DFT results

When the recoil ejection of MoS from the surface of (110)-oriented molybdenum with 7.2 × 10¹⁴ sulfur atoms/cm² added to its bare surface (kick along the outward normal to the group MoS as a whole with ligands that it shared with its neighbours, which has 10 Mo-Mo, 1 Mo-S and 3 S-Mo bonds to the surface and whose Mo lies 1.72 Å below the highest atom, 0.84 nm² cell at 0 K, one trajectory after a recoil of 11.58 eV) is calculated with r2SCAN molecular dynamics, the MoS displacement along the outward normal at t = 13.98 fs is 0.560 Å, the MoS displacement along the outward normal at t = 27.99 fs is 1.06 Å, the MoS displacement along the outward normal at t = 43.03 fs is 1.53 Å, the MoS displacement along the outward normal at t = 60.42 fs is 2.01 Å, the MoS displacement along the outward normal at t = 84.27 fs is 2.58 Å and the MoS displacement along the outward normal at t = 108.74 fs is 3.08 Å.